| formula | space group | system | functional | remark | distance from the Ba atom to its nearest neighbour, O (charge -2) [Å] | displacement of the Ba atom from the lattice site (charge -2) [Å] |
|---|---|---|---|---|---|---|
| cassiterite (SnO₂) | - | Ba_Sn defect | HSE | - | 2.37 | 0.39 |
| quartz (SiO₂) | P3₂21 | Ba_Si defect | HSE | this charge state isn't settled | 2.36 | 0.93 |